Computed values

- dehydrated surface of amorphous SiO$_2$ bearing strained, exposed Si centers and 1.4 free OH groups per square nanometer, reaction AsH3 → AsH2* + H* (with the H going to the surface's O, opening one of the surface's Si-O bonds), 1.45 nm² of surface per supercell: r2SCAN+rVV10 (remark: one patch of a glass that a learned potential made; the slab has a lower form) Bader charge of the reacting O atom at the transition state -1.52 e, Bader charge of the reacting Si atom at the transition state 3.16 e, Bader charge of the reacting As atom at the transition state 0.25 e, Bader charge of the reacting H atom at the transition state 0.19 e